First-principles data

optB88-vdW//r2SCAN+rVV10 gives the reaction Ru(EtCp)(dmpd) → Ru(dmpd)* + EtCp* (Ru(EtCp)(dmpd) = (2,4-dimethylpentadienyl)(ethylcyclopentadienyl)ruthenium) at a full inhibitor layer of butanethiol (bound by BuSH → C4H9S* + ½ H2; 6.1 per nm²), less one molecule per cell, on clean copper (111) surface (simulation cell cross-section 1.48 nm²) (remark: not checked against measurements; a surface atom is drawn up, over an unknown barrier; from a constrained structure, not a true saddle; its electronic state is in doubt) a transition-state energy (relative to the separated reactants) of 3.28 eV, an activation barrier (from the adsorbed state) of 4.12 eV and a shift of the transition-state energy by the inhibitor (inhibited less uninhibited surface, each at its best site) of 2.94 eV.

transition-state theory on HSE06-D3(BJ)//r2SCAN+rVV10 gives the reaction O-H* + Hf(NMe2)4 → O-Hf(NMe2)3* + HNMe2 (Hf(NMe2)4 = tetrakis(dimethylamido)hafnium) at a full inhibitor layer of octylphosphonic acid (bound by OctPO3H2 + OH* → PC8H17O3* + H* + H2O; 5.0 per nm²) on amorphous HfO2 with 6.7 OH/nm² (cell footprint 1.19 nm², gas pressure set to 10 Pa) (remark: not checked against measurements; from a constrained structure, not a true saddle; one patch of a glass that a learned potential made; the final products' energy is unknown; the reference layer relaxed to a lower form; with estimated vibrations) a log10 of the net rate per site in s⁻¹, ignoring competing reactions (150 °C) of -187.9, a log10 of the net rate per site in s⁻¹, ignoring competing reactions (250 °C) of -153.0 and a log10 of the net rate per site in s⁻¹, ignoring competing reactions (350 °C) of -129.3.

r2SCAN+rVV10 gives the reaction [C4H7O]* + Mo(CO)6 → [C4H7O]Mo(CO)5* + CO at a full inhibitor layer of butanal (bound by butanal → C4H7O* + ½ H2; 5.6 per nm²) on bare TiN(100) slab (simulation cell cross-section 1.78 nm²) (remark: an unconfirmed saddle) a Bader charge of the reacting O atom at the transition state of -1.24 e, a Bader charge of the reacting Mo atom at the transition state of 1.45 e and a Bader charge of the reacting C atom at the transition state of 1.15 e.

transition-state theory on optB88-vdW//r2SCAN+rVV10 predicts that the reaction [C8H17O3P]H* + Ru(EtCp)2 → [C8H17O3P]Ru(EtCp)* + EtCpH (Ru(EtCp)2 = bis(ethylcyclopentadienyl)ruthenium) at a full inhibitor layer of octylphosphonic acid (bound by OctPO3H2 + NH2* → PC8H18O3* + NH3; 4.3 per nm²), less one molecule per cell, on amorphous Si3N4 film surface with NH2 and NH site densities of 4.3 and 4.3 nm⁻², respectively (cell footprint 1.16 nm², gas pressure set to 10 Pa) (remark: not checked against measurements; from a constrained structure, not a true saddle; its edge-sharing tetrahedra may be unusually reactive; one patch of a glass that a learned potential made; the product can fall back, so it assumes a further step that takes 1 s; the reference layer relaxed to a lower form; the separated products may be too high; the slab has a lower form; with estimated vibrations) has a log10 of the net rate per site in s⁻¹, ignoring competing reactions (150 °C) of -21.9, a log10 of the net rate per site in s⁻¹, ignoring competing reactions (250 °C) of -20.1 and a log10 of the net rate per site in s⁻¹, ignoring competing reactions (350 °C) of -16.3.